clean Rh(111), surface Rh atom (bonded to 9 Rh, and to Cl and W of the adsorbate; 0.1 Å above the adsorbate-free surface's top heavy atom; one of 2 alike) beside the adsorbed product of the step WCl4* → WCl3* + Cl* (earlier: WCl5 dissociates at its bond to Cl), adsorbed at an areal density of 1.01/nm² by RPBE ΔSCF on r2SCAN+rVV10 geometries (remark: its lab check passed, but had no case like this; the product may have lower forms) -> Rh 3d5/2 core-level binding energy (CLBE, Fermi-level reference, aligned to one measured peak) 306.79 eV, ΔEB(Rh 3d5/2) relative to the substrate line -0.43 eV